First-principles data

Q: What does PBEsol ΔSCF on r2SCAN+rVV10 geometries give for a C atom (in C4H10O2Si; bonded to 3 H and C; one of 2 alike) of the adsorbed product of the step O-H* + O-Si(OEt)3* → (O)2Si(OEt)2* + EtOH (earlier: Si(OEt)4 binds at O-H and loses OEt as EtOH) on amorphous SiO2 with a surface OH density of 4.1 nm⁻² (surface coverage 0.69 nm⁻²) (remark: its lab check passed, but had no case like this; one small patch, and a learned potential made the glass; the surface is metastable, as it has a lower form; the product may have lower forms)?
A: The C 1s binding energy (referenced to the vacuum level of the adsorbate-free surface, calibrated to one measured line) is 290.52 eV.

Q: What does HSE06 ΔSCF on r2SCAN+rVV10 geometries give for a C atom (in C4H8O; bonded to H, O and C, and to Si of the surface) of reacted butanal (inserted into a surface Si-Si bond) on OH- and H-passivated Si(100)-2×1 (one of each per dimer, OH lining one side of the row and H the other) (surface coverage 0.85 nm⁻²) (remark: other products may be lower)?
A: The C 1s binding energy (referenced to the vacuum level of the adsorbate-free surface, calibrated to one measured line) is 290.08 eV.

Task: estimate the r2SCAN ΔSCF on r2SCAN+rVV10 geometries result for a C atom (bonded to O and Co; C-O 1.14 Å, C-Co 1.80 Å; one of 2 alike) of intact adsorbed Co(CO)3(NO) on clean Si-Co-Si trilayer-terminated CoSi2(111) (surface coverage 0.91 nm⁻²) (remark: its lab check passed, but had no case like this; at best metastable, as a reacted form is lower).
Answer: carbon 1s electron binding energy below the Fermi level after calibration against a single experimental peak 286.28 eV

Task: estimate the HSE06 ΔSCF on r2SCAN+rVV10 geometries result for a C atom (bonded to H, O and 2 C) of intact adsorbed iPrOH on pristine (-111) facet of m-ZrO2 (surface coverage 0.75 nm⁻²) (remark: its lab check passed, but had no case like this).
Answer: C 1s binding energy (referenced to the vacuum level of the adsorbate-free surface, calibrated to one measured line) 291.88 eV

Q: What does RPBE ΔSCF on r2SCAN+rVV10 geometries give for a C atom (in CF; bonded to F, and to 3 Ru of the surface) of reacted CF2 (split into CF (on Ru) and F (on Ru)) on Ru(0001)-p(2×2)-O (θ = 1/4, hcp sites) (surface coverage 0.99 nm⁻²) (remark: its lab check passed, but had no case like this; other products may be lower)?
A: The carbon 1s electron binding energy below the Fermi level after calibration against a single experimental peak is 285.01 eV.

Task: estimate the r2SCAN ΔSCF on r2SCAN+rVV10 geometries result for a C atom (in CH3; bonded to 3 H, and to Al of the surface) of reacted AlMe3 (split into C2H6Al (on O) and CH3 (on Al)) on amorphous Al2O3 with a surface OH density of 7.2 nm⁻² (surface coverage 0.90 nm⁻²) (remark: its lab check passed, but had no case like this; one small patch, and a learned potential made the glass; the surface is metastable, as it has a lower form; other products may be lower).
Answer: C 1s binding energy (referenced to the vacuum level of the adsorbate-free surface, calibrated to one measured line) 287.64 eV

Q: What does PBEsol ΔSCF on r2SCAN+rVV10 geometries give for a C atom (in CHO2; bonded to H and 2 O) of reacted HCOOH (split into CHO2 (on Hf) and H (on O)) on pristine (-111) facet of m-HfO2 (surface coverage 0.76 nm⁻²) (remark: its lab check passed, but had no case like this; other products may be lower; less sure, as electrons probably drifted into a level that the hole pulls down)?
A: The C 1s binding energy (referenced to the vacuum level of the adsorbate-free surface, calibrated to one measured line) is 293.93 eV.

Q: What does RPBE ΔSCF on r2SCAN+rVV10 geometries give for a C atom (bonded to 3 H and Pt; C-Pt 2.05 Å) of intact adsorbed Pt(MeCp)Me3 on clean (111) surface of iridium (surface coverage 0.98 nm⁻²) (remark: its lab check passed, but had no case like this; a charge-transfer final state, so the main line may lie higher)?
A: The carbon 1s electron binding energy below the Fermi level after calibration against a single experimental peak is 284.06 eV.

Q: What does RPBE ΔSCF on r2SCAN+rVV10 geometries give for a C atom (bonded to 3 H and C; one of 2 alike) of intact adsorbed tricarbonyl(2,3-dimethylbutadiene)ruthenium on clean TiN(100) surface (surface coverage 0.86 nm⁻²) (remark: its lab check passed, but had no case like this; the hole is probably overscreened in this small cell; a charge-transfer final state, so the main line may lie higher)?
A: The carbon 1s electron binding energy below the Fermi level after calibration against a single experimental peak is 285.87 eV.

Q: What does PBEsol ΔSCF on r2SCAN+rVV10 geometries give for a C atom (in C4H12HfO4; bonded to 3 H and O; C-O 1.40 Å; one of 3 alike) of reacted Hf(OMe)4 (inserted into a surface Ge-Si bond) on hydrogen-passivated Si0.5Ge0.5(100)-2×1 surface (one H on each dimer atom) (surface coverage 0.82 nm⁻²) (remark: its lab check passed, but had no case like this; one random arrangement of the alloy; other products may be lower)?
A: The C 1s binding energy (referenced to the vacuum level of the adsorbate-free surface, calibrated to one measured line) is 291.14 eV.

Q: What does r2SCAN ΔSCF on r2SCAN+rVV10 geometries give for a C atom (bonded to H and 2 C; one of 2 alike) of intact adsorbed MgCp2 on clean (110) surface of molybdenum (surface coverage 0.89 nm⁻²) (remark: its lab check passed, but had no case like this; partly dissociated, with a bond stretched by over 18%)?
A: The carbon 1s electron binding energy below the Fermi level after calibration against a single experimental peak is 284.32 eV.

Q: What does HSE06 ΔSCF on r2SCAN+rVV10 geometries give for a C atom (bonded to 3 H and C; one of 3 alike) of gaseous tris(methylcyclopentadienyl)yttrium (Y(MeCp)3) (isolated molecule) (remark: its lab check passed, but lacked some of these elements)?
A: The C 1s BE (vs. E_vac, one-point calibration to experiment) is 290.58 eV and the C 1s XPS peak shift in binding energy, referenced to C with 4 bonded H neighbours in CH4 vapour is -0.26 eV.

Task: estimate the RPBE ΔSCF on r2SCAN+rVV10 geometries result for a C atom (bonded to 2 H, O and C; one of 2 alike) of gaseous tetrahydrofuran (THF) (free molecule).
Answer: C 1s BE (vs. E_vac, one-point calibration to experiment) 291.84 eV and C 1s XPS peak shift in binding energy, referenced to C with 4 bonded H neighbours in CH4 vapour 1.00 eV

Task: estimate the r2SCAN ΔSCF on r2SCAN+rVV10 geometries result for a C atom (bonded to 3 H and N; one of 3 alike) of intact adsorbed AlH3(NMe3) on clean NiAl(110) surface (surface coverage 1.08 nm⁻²) (remark: its lab check passed, but had no case like this; the hole is probably overscreened in this small cell; a charge-transfer final state, so the main line may lie higher).
Answer: carbon 1s electron binding energy below the Fermi level after calibration against a single experimental peak 287.24 eV

Task: estimate the PBEsol ΔSCF on r2SCAN+rVV10 geometries result for a C atom (bonded to O and W, and to Si of the surface) of intact adsorbed W(CO)6 on bare NiSi(010), in the setting Pnma, whose b is the shortest axis (coverage 0.89 per nm²) (remark: its lab check passed, but had no case like this; the thin slab distorts; the surface is metastable, as it has a lower form; a bond of the surface opens).
Answer: carbon 1s electron binding energy below the Fermi level after calibration against a single experimental peak 284.53 eV

Task: estimate the r2SCAN ΔSCF on r2SCAN+rVV10 geometries result for a C atom (in C5HF6O2, which has no bond to the surface; bonded to H and 2 C) of reacted hexafluoroacetylacetone (enol) (split into C5HF6O2 (with no bond to the surface) and H (on N)) on amorphous Si3N4 with 4.3 NH2 and 4.3 NH per nm² (coverage 0.86 per nm²) (remark: its lab check passed, but had no case like this; one small patch, and a learned potential made the glass; the surface is metastable, as it has a lower form; other products may be lower).
Answer: C 1s binding energy (referenced to the vacuum level of the adsorbate-free surface, calibrated to one measured line) 288.41 eV

Task: estimate the RPBE ΔSCF on r2SCAN+rVV10 geometries result for a C atom (bonded to 3 H and C; the higher in binding energy of 2 such; one of 2 alike) of gaseous bis(1-dimethylamino-2-methyl-2-propoxo)germanium (Ge(dmamp)2) (isolated molecule).
Answer: C 1s BE (vs. E_vac, one-point calibration to experiment) 289.85 eV and C 1s XPS peak shift in binding energy, referenced to C with 4 bonded H neighbours in CH4 vapour -0.99 eV

Task: estimate the HSE06 ΔSCF on r2SCAN+rVV10 geometries result for a C atom (bonded to 3 H and N; one of 6 alike) of gaseous (cyclopentadienyl)tris(dimethylamido)hafnium (HfCp(NMe2)3) (free molecule) (remark: its lab check passed, but lacked some of these elements).
Answer: C 1s BE (vs. E_vac, one-point calibration to experiment) 290.76 eV and C 1s XPS peak shift in binding energy, referenced to C with 4 bonded H neighbours in CH4 vapour -0.08 eV

Task: estimate the HSE06 ΔSCF on r2SCAN+rVV10 geometries result for a C atom (bonded to H and 2 C; the 3rd highest in binding energy of 3 such; one of 2 alike) of gaseous toluene (isolated molecule).
Answer: C 1s BE (vs. E_vac, one-point calibration to experiment) 290.08 eV and C 1s XPS peak shift in binding energy, referenced to C with 4 bonded H neighbours in CH4 vapour -0.76 eV

Q: What does HSE06 ΔSCF on r2SCAN+rVV10 geometries give for a C atom (bonded to 3 H and C; one of 3 alike) of intact adsorbed GaEt3 on amorphous InGaZnO4 with a surface OH density of 6.9 nm⁻² (surface coverage 0.86 nm⁻²) (remark: its lab check passed, but had no case like this; one small patch, and a learned potential made the glass; the surface is metastable, as it has a lower form)?
A: The C 1s binding energy (referenced to the vacuum level of the adsorbate-free surface, calibrated to one measured line) is 289.28 eV.

Q: What does RPBE ΔSCF on r2SCAN+rVV10 geometries give for a C atom (bonded to H and 2 C; one of 4 alike) of gaseous 1,5-cyclooctadiene (cod) (isolated molecule)?
A: The C 1s BE (vs. E_vac, one-point calibration to experiment) is 289.87 eV and the C 1s XPS peak shift in binding energy, referenced to C with 4 bonded H neighbours in CH4 vapour is -0.97 eV.

Q: What does r2SCAN ΔSCF on r2SCAN+rVV10 geometries give for a C atom (bonded to 2 H, C and Al; one of 2 alike) of intact adsorbed AlEt3 on clean (111) surface of copper (surface coverage 1.14 nm⁻²) (remark: its lab check passed, but had no case like this)?
A: The carbon 1s electron binding energy below the Fermi level after calibration against a single experimental peak is 283.02 eV.

Task: estimate the HSE06 ΔSCF on r2SCAN+rVV10 geometries result for a C atom (in C3H9Si; bonded to 3 H and Si; C-Si 1.86 Å; one of 2 alike) of the adsorbed product of the step SiMe3(NMe2) → SiMe3* + NMe2* on bare rutile TiO2(110) (coverage 0.87 per nm²) (remark: its lab check passed, but had no case like this; the product may have lower forms).
Answer: C 1s binding energy (referenced to the vacuum level of the adsorbate-free surface, calibrated to one measured line) 289.57 eV

Task: estimate the RPBE ΔSCF on r2SCAN+rVV10 geometries result for a C atom (bonded to 2 H, C and In; one of 3 alike) of gaseous triethylindium (InEt3) (free molecule) (remark: its lab check passed, but lacked some of these elements).
Answer: C 1s BE (vs. E_vac, one-point calibration to experiment) 289.22 eV and C 1s XPS peak shift in binding energy, referenced to C with 4 bonded H neighbours in CH4 vapour -1.62 eV

Q: What does RPBE ΔSCF on r2SCAN+rVV10 geometries give for a C atom (bonded to H, 2 C and Hf; C-C 1.41 to 1.42 Å, C-Hf 2.53 Å; one of 4 alike) of gaseous methoxo(methyl)bis(methylcyclopentadienyl)hafnium (Hf(MeCp)2Me(OMe)) (free molecule) (remark: its lab check passed, but lacked some of these elements)?
A: The C 1s BE (vs. E_vac, one-point calibration to experiment) is 289.71 eV and the C 1s XPS peak shift in binding energy, referenced to C with 4 bonded H neighbours in CH4 vapour is -1.13 eV.